## intermediate IM2 in the attack of HF on Hf(OH)3-OHf(OH)3 (a molecular model of HfO2) leading to Hf–O cleavage in water, 1 further explicit water, etchant at 1 mol/L, a path on which the metal first binds the new group; at this point: with the bond whole and a new group other than water on the metal
B3LYP-D4/C-PCM results
Hf–O(leaving group) distance: 2.185 angstrom
Hf–F distance to the incoming group: 2.002 angstrom
angle subtended at the central atom by the added group and the leaving group: 176 deg

## the second transition state in the aqueous cleavage of the Hf-O bond of HfF3-OHf(OH)3 (a cluster model of HfO2) by HCl, 3 further explicit waters, etchant at 1 mol/L, its parts already together, a path on which the metal first binds the new group; at this point: Hf-O breaks
B3LYP-D4/C-PCM results
Hf–O(leaving group) distance: 3.255 angstrom
magnitude of the imaginary frequency ν‡: 84 cm^-1